Crystal, Space group, Method, Average Cl nearest-neighbor distance [Å]
orthorhombic ClI3K4Na4O2, "Amm2, No. 38", r²SCAN, 3.008
orthorhombic BrCl5CsRbSn, "Imm2, No. 44", GGA-PBE, 2.476